At the DFT-PBE level, a neutral Hf vacancy in WHfS2Te2 (P-6m2) (24-atom cell, from the pure elements) (remark: doubtful: it includes the strain energy of another functional's geometry) shows a defect formation energy of 5.8 eV.
According to DFT-PBEsol, N_{O} (next to 2 Zr) in TiZrPb2O6 (Amm2) (N doping level: 16.7%) has a calculated maximum gap around the Fermi energy of 1.837 eV and a calculated highest occupied to lowest unoccupied eigenvalue gap of 0.000 eV.